Formula & Space group & System & Method & Result \\
\hline
Zn$_2$MgO$_3$ & I4/mmm, no. 139 & -1.5% [001] uniaxial strain & DFT (LDA) & energy relative to the unstrained cell 1.464 meV/atom; uniaxial stress, positive in tension -3.271 GPa \\
TaNbC2 & P4/mmm & - & DFT-PBE & elastic Debye temperature 630.3 K \\